- Cd₃Mg₂S₄Se in #44, (010) surface, 8.2 Å thick film: HSE CBM depth below vacuum 3.62 eV
- Gd2S3-type O₃Y₂ in #62, (001) surface, 19.2 Å thick film: HSE CBM depth below vacuum 1.25 eV; vs lab value: O3Y2 (Ia-3): electron affinity = 1.84 eV
- ZnS2C2O6F6 in R-3, sheet, 1 layer: rVV10 CBM depth below vacuum 2.42 eV
- Cd₂Cs₂OSe₂ in #12, (010) surface, 10.8 Å thick film: GGA-PBEsol CBM depth below vacuum 2.85 eV